At the r2SCAN+rVV10 level, InBNP (space group P-6m2) shows an average volume per atom of 17.4 Å³ per atom.
At the PET-MAD-S 1.6+D3(BJ) (machine-learned potential) level, trigonal ordered MoSSe₀.₅Te₀.₅ (space group P3m1) shows an average volume per atom of 20.1 Å³ per atom.
According to MACE-MPA-0 (machine-learned potential), tetragonal GdCuInO₄ (space group I4mm) has an average volume per atom of 12.5 Å³ per atom.
At the r2SCAN meta-GGA level, tetragonal ordered Sn₀.₂₅Si₀.₇₅O₂ (space group P4̄m2) shows an average volume per atom of 19.4 Å³ per atom.